Calculated properties

CdZn₃Cl₈ [R-3m] by rev-vdW-DF2 (remark: doubtful) → hole effective mass (harmonic mean over directions) 1.399 m0
Si₂CGe [P3m1] by MACE-MPA-0 (machine-learned potential) (remark: doubtful: it relaxed to a cell whose proportions differ from the given one's by over 8%) → cell volume per atom 14.7 Å³/atom